r²SCAN+rVV10 run on freestanding (101)-oriented tetragonal Hf0.5Zr0.5O2 (P42/nmc) thin film with a thickness of 6 cation layers, indexed on a 3.6 × 3.6 × 5.2 Å cell, Hf and Zr in alternate planes, bare, doped with 2 Ga for Hf and 1 O vacancy per 45 Å² cell, dopants in the second cation layer (remark: this method missed its lab check; the doped film is only metastable; the doped film is only metastable with the dopants in the middle) finished: segregation energy of Ga from the film's middle, negative if favorable = -0.364 eV per Ga